a-HfO2/a-InGaZnO4 interface with a nearby oxygen vacancy, a-InGaZnO4 side, 2.8 Å from interface 2, local coordination 1 Ga + 2 In + 1 Zn by HSE06 hybrid DFT (remark: one site in one model; one charge is only metastable; the glass itself may hold the carrier; the defect moves or rebonds away from this site; not converged with the cell's size; a lower structure may be missing; this method missed its lab check; includes rebonding) → mass-weighted displacement ΔQ between the charge states (+2/0) 15.3 amu^½ Å